Simulation summary

formula	space group	method	remark	excess enthalpy over a mechanical mixture of Pmm2 PdNi6AgIn4 and Pmm2 PdCo6AgIn4 [meV atom⁻¹]
Ag1 Co3 In4 Ni3 Pd1	No. 6	SevenNet-0 (machine-learned potential)	doubtful: the cell and its end members may not have kept one structure	18.61
Ag1 Co5 In4 Ni1 Pd1	No. 25	SevenNet-0 (machine-learned potential)	doubtful: the cell and its end members may not have kept one structure	16.74